Calculated properties

Within harmonic transition-state theory on rev-vdW-DF2, CH₃C(O)CHCHCHCHCH* + O* -> CH₂C(O)CHCHCHCHCH* + OH* on Mo (110) (remark: this method missed its lab check on barriers; the barrier may be too low, as DFT didn't follow the whole path) is found to have a log10 of the forward reaction rate per site in s⁻¹ at unit coverages and 200 °C of -1.1, a log10 of the forward reaction rate per site in s⁻¹ at unit coverages and 300 °C of 1.2, a log10 of the forward reaction rate per site in s⁻¹ at unit coverages and 400 °C of 2.9 and a log10 of the backward rate constant in site⁻¹ s⁻¹ at 300 °C and unit coverages of 6.2.
CCHCHO* + O* -> CCHCO* + OH* on Ir (111) was studied in harmonic transition-state theory on optB88-vdW//rev-vdW-DF2 (remark: the same calculation in rev-vdW-DF2 missed its lab check on barriers), where its log10 of the forward reaction rate per site in s⁻¹ at unit coverages and 200 °C equals -4.7, its log10 of the forward reaction rate per site in s⁻¹ at unit coverages and 300 °C equals -1.4, its log10 of the forward reaction rate per site in s⁻¹ at unit coverages and 400 °C equals 1.0 and its log10 of the backward rate constant in site⁻¹ s⁻¹ at 300 °C and unit coverages equals -0.3.
the reaction Al(CH3CH(CH2)CH3)2(CH3)* → Al(CH3CH(CH2)CH3)(CH3)* + CH3CH(CH2)CH3* on Al-terminated Al3Ta(110) was studied in harmonic transition-state theory on rev-vdW-DF2 (remark: this method missed its lab check on barriers; a bond is so stretched that an adsorbate may be little more than its pieces; the saddle has no imaginary mode on a rigid slab; the path may not begin at the reactant's pose), where its log10 of the forward rate constant in s⁻¹ at 200 °C equals 8.6, its log10 of the forward rate constant in s⁻¹ at 300 °C equals 9.2 and its log10 of the forward rate constant in s⁻¹ at 400 °C equals 9.7.
the reaction Ru(Me-amd)(CO)2* → Ru(CO)2* + Me-amd* on Ru/Si-terminated CsCl-type RuSi(110) (Me-amd: N,N'-dimethylacetamidinate) was studied in harmonic transition-state theory on rev-vdW-DF2 (remark: this method missed its lab check on barriers; the saddle has no imaginary mode on a rigid slab; the surface itself rearranges), where its log10 of the forward rate constant in s⁻¹ at 200 °C equals 6.9, its log10 of the forward rate constant in s⁻¹ at 300 °C equals 8.1, its log10 of the forward rate constant in s⁻¹ at 400 °C equals 8.9 and its log10 of the backward rate constant in site⁻¹ s⁻¹ at 300 °C and unit coverages equals 8.4.
Within harmonic transition-state theory on r2SCAN+rVV10//rev-vdW-DF2, the reaction star-C4* → CCC* + C* on Rh(111) (star-C4: three bare carbon atoms around a fourth) (remark: the same calculation in rev-vdW-DF2 missed its lab check on barriers; the slab's lower magnetic state isn't used) is found to have a log10 of the forward rate constant in s⁻¹ at 200 °C of 7.0, a log10 of the forward rate constant in s⁻¹ at 300 °C of 8.1, a log10 of the forward rate constant in s⁻¹ at 400 °C of 8.9 and a log10 of the backward rate constant in site⁻¹ s⁻¹ at 300 °C and unit coverages of -0.4.
Within harmonic transition-state theory on rev-vdW-DF2, the dissociation of adsorbed CH₃CH₂OH into adsorbed CH₃CHOH and H on Ru(0001) with 1.3 preadsorbed ethylbenzene molecules per nm² (1.59 nm² cell, PhEt: ethylbenzene) (remark: this method missed its lab check on clean surfaces' barriers) is found to have a log10 of the forward rate constant in s⁻¹ at 200 °C of 5.5, a log10 of the forward rate constant in s⁻¹ at 300 °C of 6.8, a log10 of the forward rate constant in s⁻¹ at 400 °C of 7.6 and a log10 of the backward rate constant in site⁻¹ s⁻¹ at 300 °C and unit coverages of 5.2.
the surface reaction Ti(NH₂)F₂* + H* ⟶ Ti(NH₂)F* + HF* on the N/Ti-terminated TiN(100) slab was studied in harmonic transition-state theory on rev-vdW-DF2 (remark: this method missed its lab check on barriers; freeing the products takes more than this barrier; a reactant or product has no intact minimum), where its log10 of the forward reaction rate per site in s⁻¹ at unit coverages and 200 °C equals -4.5, its log10 of the forward reaction rate per site in s⁻¹ at unit coverages and 300 °C equals -1.5 and its log10 of the forward reaction rate per site in s⁻¹ at unit coverages and 400 °C equals 0.6.
Within harmonic transition-state theory on optB88-vdW//rev-vdW-DF2, the dissociation of adsorbed CH₃CNHCH₂ into adsorbed CH₃CNCH₂ and H on the Ni/Si-terminated NiSi(111) surface (remark: the same calculation in rev-vdW-DF2 missed its lab check on barriers) is found to have a log10 of the forward rate constant in s⁻¹ at 200 °C of 1.9, a log10 of the forward rate constant in s⁻¹ at 300 °C of 3.7, a log10 of the forward rate constant in s⁻¹ at 400 °C of 4.9 and a log10 of the backward rate constant in site⁻¹ s⁻¹ at 300 °C and unit coverages of -0.2.